{"formula": "a-InGaZnO4", "case": "O atom (bonded to 2 Ga and 1 Zn; 3.81 Å from the defect) at interstitial H (charge -1; as H on metal; nearest metals In at 1.9 Å, In at 2.2 Å, Ga at 2.6 Å, Ga at 2.6 Å and Zn at 2.8 Å)", "xc": "HSE06 on r2SCAN geometries", "remark": "such values missed their lab check; a learned potential made the glass; usually not the lowest form at this charge", "oxygen-17 quadrupolar coupling C_Q [MHz]": 5.32}